Simulation summary

Formula	Space group	Case	Theory	E_vac − EF [eV]
WRh3 (0001)	P6_3/mmc	6.5 Å thick film	DFT (PBE)	4.97